the Si¹⁺–O–Si⁴⁺ pathway for silicon migration (across 17, Si–O–Si angle of 139°) in model A of the interface between (111) silicon and SiO₂ was studied in r2SCAN (VASP, on a learned potential's structure, mesh: 2), where its formation energy (reference: atom in c-Si) equals 4.79 eV and its hop reaction energy (EFS − EIS) equals -0.276 eV.